compound & space group & system & theory & remark & result \\
\hline
ZnPt$_{2}$IrSc$_{4}$ & R$\bar{3}$m & - & EV93 & - & density of states within about 0.4 eV of the Fermi level 0.575 states/eV per atom \\
OsSc$_{6}$Te$_{2}$ & P$\bar{6}$2m & substitutional Br impurity at the Te site, 1 in every 6 substituted & GGA-PBEsol & - & density of states within about 0.4 eV of the Fermi level 0.939 states/eV per atom \\
La3YSb4 & Cmmm & - & BLYP & - & density of states within about 0.4 eV of the Fermi level 0.168 states/eV per atom \\
Ca2CoCuN2 & Pmmm & neutral Cu-on-Ca antisite, 24-atom cell & GGA-PBEsol & - & density of states within about 0.4 eV of the Fermi level 0.621 states/eV per atom; net spin moment of the cell 0.000 μB; largest spin moment on one atom 0.892 μB \\
Hf$_{3}$CaN$_{4}$ & P6$_{3}$/mmc & - & HSE & - & density of states within about 0.4 eV of the Fermi level 0.196 states/eV per atom \\
HfZrTaSe6 & P3m1 & Bi substituting for Ta, 1 in 4 & mBEEF & - & density of states within about 0.4 eV of the Fermi level 0.206 states/eV per atom \\
NbTa$_{2}$ZrN$_{4}$ & P$\bar{6}$m2 & - & vdW-DF-cx & - & density of states within about 0.4 eV of the Fermi level 0.249 states/eV per atom \\
Sn$_{2}$GaCr$_{12}$ & I4/m & - & HSE & - & density of states within about 0.4 eV of the Fermi level 0.371 states/eV per atom; energy of mixing from Cr4Sn and Cr4Ga in the I4/m structure -2.579 meV/atom \\
CuPdCs$_{2}$Cl$_{6}$ & I4/mmm & substitutional Br impurity at the Cl site (next to 1 Cu), 1 in every 24 substituted & optPBE-vdW & - & density of states within about 0.4 eV of the Fermi level 0.294 states/eV per atom \\
Nb$_{2}$Te$_{3}$ & P2$_{1}$/m & - & mBEEF & - & density of states within about 0.4 eV of the Fermi level 0.485 states/eV per atom \\
Al$_{2}$Pd & Fm$\bar{3}$m & - & r2SCAN-L & - & density of states within about 0.4 eV of the Fermi level 0.390 states/eV per atom \\
IrRu$_{2}$Si$_{3}$ & P4/mmm & neutral Ru-site vacancy, 24 atoms/cell & GGA-PBEsol & - & density of states within about 0.4 eV of the Fermi level 0.399 states/eV per atom \\
AlIn$_{2}$Te$_{4}$ & I$\bar{4}$2m & substitutional Zn impurity at the In site, 1 in every 8 substituted & AM05 & - & density of states within about 0.4 eV of the Fermi level 0.356 states/eV per atom \\
CoMo$_{2}$Nb$_{2}$Ti & I4/mmm & - & HSE & - & density of states within about 0.4 eV of the Fermi level 0.608 states/eV per atom \\
VIr3 & Pm-3m & Pt substituting for V, 1 in 8 & rev-vdW-DF2 & - & density of states within about 0.4 eV of the Fermi level 0.755 states/eV per atom \\
ScYSe$_{2}$ & R3m & neutral Se-site vacancy (site 2 of 2), 28 atoms/cell & r²SCAN & - & density of states within about 0.4 eV of the Fermi level 0.466 states/eV per atom \\
Al$_{10}$Cu$_{2}$Pt$_{3}$ & C2/m & - & r2SCAN+SOC & doubtful & density of states within about 0.4 eV of the Fermi level 0.345 states/eV per atom \\
HgYb & Pm$\bar{3}$m & neutral antisite Yb on the Hg sublattice, 32 atoms/cell & GGA-PBEsol & doubtful: the average over energy may be far from the value at the Fermi level itself, and can even change the other way & density of states within about 0.4 eV of the Fermi level 5.112 states/eV per atom \\
BiPt$_{2}$Te$_{3}$ & P$\bar{3}$m1 & substitutional Sb impurity at the Bi site, 1 in every 6 substituted & r²SCAN & - & density of states within about 0.4 eV of the Fermi level 0.385 states/eV per atom \\
ZrScSi & P4/nmm & neutral Sc-site vacancy, 24 atoms/cell & HISS & - & density of states within about 0.4 eV of the Fermi level 0.502 states/eV per atom \\
WIrO$_{5}$ & Amm2 & substitutional F impurity at the O site (next to 2 Ir and 1 W), 1 in every 20 substituted & GGA-PBEsol & - & density of states within about 0.4 eV of the Fermi level 0.332 states/eV per atom \\
Cu$_{2}$Ag & C2/m & neutral Cu-site vacancy (site 3 of 3), 36 atoms/cell & GGA-PBEsol & doubtful: it relaxed to a cell whose proportions differ from the given one's by over 8% & density of states within about 0.4 eV of the Fermi level 0.306 states/eV per atom \\
Zn$_{9}$Ru$_{2}$La$_{3}$ & C2/m & - & vdW-DF3-opt2 & - & density of states within about 0.4 eV of the Fermi level 0.645 states/eV per atom \\
1T-niobium disulfide & P$\bar{3}$m1 & - & rev-vdW-DF2 & - & density of states within about 0.4 eV of the Fermi level 0.522 states/eV per atom \\
ZnLa$_{2}$Ca & P4/mmm & neutral N in an interstitial position, 32 atoms/cell & rev-vdW-DF2 & - & density of states within about 0.4 eV of the Fermi level 1.090 states/eV per atom \\
Mo$_{2}$WTaN$_{4}$ & P$\bar{3}$m1 & neutral Ta-site vacancy, 32 atoms/cell & HSE & - & density of states within about 0.4 eV of the Fermi level 0.321 states/eV per atom \\
PbScBa$_{2}$O$_{6}$ & Fm$\bar{3}$m & neutral Sc-site vacancy, 40 atoms/cell & r2SCAN+SOC & doubtful: the average over energy may be far from the value at the Fermi level itself, and can even change the other way & density of states within about 0.4 eV of the Fermi level 0.848 states/eV per atom \\
Ni$_{7}$CoSi$_{2}$Ge$_{2}$ & Pm & substitutional Al impurity at the Si site (next to 10 Ni), 1 in every 4 substituted & r²SCAN & - & density of states within about 0.4 eV of the Fermi level 0.465 states/eV per atom \\
Si$_{5}$C$_{3}$ & P3m1 & neutral Si-site vacancy (site 3 of 5), 32 atoms/cell & GGA-PBEsol & - & density of states within about 0.4 eV of the Fermi level 0.109 states/eV per atom \\
CoCuAl2 & Fm-3m & Li substituting for Cu, 1 in 8 & WC & - & density of states within about 0.4 eV of the Fermi level 0.512 states/eV per atom \\
PdSrP & P$\bar{6}$m2 & neutral Pd self-interstitial, 24 atoms/cell & HSE & doubtful & density of states within about 0.4 eV of the Fermi level 0.288 states/eV per atom \\
Y4Ni2SnGe4 & P-1 & Ga substituting for Ge (8-fold site), 1 in 12 & HSE & - & density of states within about 0.4 eV of the Fermi level 0.281 states/eV per atom \\